First-principles data

With DFT-PBEsol, we obtain for CaBeSe2 (I-42d) a calculated E_g (direct) of 2.170 eV. Calculations on LaAgSbF (P4/nmm) (-1% uniaxial strain along [001]) with DFT-PBEsol yield a V/N of 20.4 A^3/atom. Calculations on MnP-type molybdenum monoarsenide with DFT-PBEsol yield a density of electronic states g(E) within roughly 0.2 eV on either side of the Fermi level of 0.578 states/eV per atom. Calculations on Sr₂RhZn (P2₁/m, no. 11) with TM (remark: doubtful: it includes the strain energy of another functional's geometry) yield a heat of formation of -0.18 eV atom⁻¹. Calculations on Ca₃CdS₄ (Pmmm, no. 47) with DFT-HSE06 yield a calculated electronic band gap of 3.18 eV. Calculations on HgCd₃Se₂Te₂ (P3m1, no. 156) with WC yield a calculated electronic band gap of 0.00 eV. Calculations on Zr₅WZn₂ (I4/mmm, no. 139) with DFT-PBEsol yield a bulk modulus of 117 GPa. With DFT-r2SCAN, we obtain for MnFe₂Si (Pm3̄m, no. 221) (remark: not the ground state) a largest on-site spin moment of 3.473 μ_B and a total energy with respect to the Fm3̄m-ordered phase of 97.40 meV per atom. With BLYP+D3(BJ), we obtain for C6H2Br2N2O (P212121) a m_e* of 4.55 m_e. Calculations on MnZrO3 (R3c) (-0.75% biaxial strain in the (0001) plane) with MS2 yield a magnetic moment per atom of 0.00 μB/atom. With DFT-r2SCAN, we obtain for Ti₄GeC₂Se (P6̄m2, no. 187) a volumetric mass density of 5.676 g/cm3, an average nearest-neighbour interatomic distance of 2.282 angstrom, a length of lattice vector a of 3.182 angstrom, a c-axis length of 12.25 angstrom and an average distance from the Ge site to its 12 nearest neighbors of 2.964 angstrom. Calculations on Zr3Se (Cmcm) (+4.5% uniaxial strain along [010]) with DFT-r2SCAN yield a density of electronic states g(E) within roughly 0.2 eV on either side of the Fermi level of 0.709 states/eV per atom, an energy relative to the unstrained structure of 18.68 meV per atom and a σ (uniaxial, tension positive) of 5.831 GPa.